Calculated properties

formula  space group  system  method  result
Co$_2$Pd$_3$Mn$_4$  C2/m, No. 12  -  r2SCAN  density of states within about 0.4 eV of the Fermi energy 0.656 states/eV per atom; spin polarisation in the vicinity of the Fermi level -32.63 %; highest spin moment of any atom 3.739 μB
AuCu2GeTe4  I-42m  neutral Ge interstitial, 32-atom cell  HISS  density of states within about 0.4 eV of the Fermi energy 0.248 states/eV per atom